Simulation summary

| Crystal | Space group | Case | Functional | Result |
|---|---|---|---|---|
| Pd2AuBi | #51 | - | r2SCAN+rVV10 | cell volume per atom 18 Å³/atom |
| LaMgPdSi2 | #129 | - | r2SCAN+rVV10 | cell volume per atom 20 Å³/atom |
| YCoAl2 | Cmcm | - | r2SCAN+rVV10 | calculated density 4.79 g/cm³; E_compound − E_competing phases 22 meV per atom; cohesive energy Ec 4.69 eV per atom; N(EF) 0.74 per eV per atom |
| Ag2CdSiTeSe3 | #8 | Si-site Co (Co_Si) | the study of a defect (r2SCAN+rVV10, against HSE06's band edges) | E_form (mid-gap Fermi level, growth conditions favoring the defect) 0.92 eV |